Computed values

* MnCdZnO3 (space group P-3m1): PBEsol+SOC (remark: not the ground state) calculated E_g 0.00 eV
* MgCd2SeSTe (space group Cm, No. 8), (001) in-plane biaxial strain of +3%, no out-of-plane cell relaxation: LDA calculated E_g 0.71 eV
* P2S3 (diphosphorus trisulfide) (space group P-1, No. 2): r2SCAN+D3(BJ) V/N 23.0 A^3/atom
* LaAuZn (space group P-6m2): PBEsol lowest optical-branch frequency at the BZ center (negative for an imaginary mode) 90.01 cm-1
* Hf2CoP (hafnium cobalt phosphide) (space group Amm2, No. 38): vdW-DF-cx heat of formation -0.97 eV per atom
* CoFe4 intermetallic (space group C2/m, No. 12): PET-OMat-S (machine-learned potential) highest zone-center phonon frequency of the computed cell 268.0 cm-1
* Pb3Si11 (lead silicide) (space group I-4m2, No. 119): r2SCAN crystal density 4.655 g/cm^3, average nearest-neighbor distance ⟨d_NN⟩ 2.440 angstrom, a 4.038 angstrom, c 40.70 angstrom, average nearest-neighbor distance at the 4-coordinate Pb site 2.622 angstrom
* InScGaY2N5 (space group Cm, No. 8): AK13 electron effective mass 0.48 m_0
* NaCdClBr2 (space group P2_1/m, No. 11): PBEsol elastic-constant Debye temperature T_D 141.6 K
* CuPtAl2 intermetallic (space group Cmmm, No. 65), at the lattice parameters of IrPtAl2: PBEsol DOS near E_F (about ±0.2 eV) 0.274 states/eV per atom, avg. Fermi velocity v_F 8.135 10⁵ m/s, ħω_p (directional average) 6.653 eV, ⟨ρλ⟩ (orientational average) 10.85 10⁻¹⁶ Ω m²
* NiCu intermetallic (space group Pmma, No. 51), at the lattice parameters of PtCu: HSE06 DOS near E_F (about ±0.2 eV) 0.275 states/eV per atom, electron spin polarization in an energy window around E_F -13.52 %, maximum local spin moment 0.999 μB
* W3Se2Te4 (space group P-6m2, No. 187), -2.4% uniaxial deformation along [0001], cell otherwise fixed: HSE06 calculated E_g (direct) 0.614 eV
* BaNbSbO6 (space group Cm, No. 8): PBEsol polycrystalline transverse sound velocity 2.681 km s⁻¹, elastic-constant Debye temperature T_D 355.6 K
* InAl2P2Sb (space group Imm2, No. 44): PET-OMAD-S (machine-learned potential) elastic-constant Debye temperature T_D 313.4 K
* TaMoIr2 intermetallic (space group Cmmm, No. 65): PBEsol+DMFT long-time d-shell moment in the paramagnet (maximum over sites) 0.125 μB, maximum short-time (τ = 0) d-shell moment 1.756 μB, effective mass enhancement 1.047
* SnBiF5 (space group C2/c): WC directionally averaged hole effective mass (harmonic mean) 0.652 m_0
* Cd5S3Se2 (space group R-3m, No. 166): HSE06 V/N 21.3 A^3/atom
* PbSi6C2Ge5 (space group R3m): HSE06 calculated E_g 0.00 eV
* TiSi3O8 (space group P2/m): PET-OMAD-S (machine-learned potential) bulk modulus 266 GPa
* Ag3UO4 (space group I4/mmm): MACE-MPA-0 (machine-learned potential) V/N 15.4 A^3/atom
* Na2TlInBr4 (sodium thallium indium bromide) (space group P2/m, No. 10): r2SCAN (remark: doubtful) electron effective mass 0.57 m_0
* FePdCu2 (space group P4mm): PET-OMat-S (machine-learned potential) VRH shear modulus G 57.07 GPa, Young's modulus E in the Hill approximation 151.2 GPa, C11 231.4 GPa, C12 78.10 GPa, C13 127.2 GPa, C33 170.2 GPa
* SrAs2 (strontium arsenide) (space group P2_1/m, No. 11): MACE-MPA-0 (machine-learned potential) V/N 26.0 A^3/atom
* TaAu (space group P4/nmm): r2SCAN (remark: without LO-TO splitting) highest Γ-point phonon frequency 183 cm-1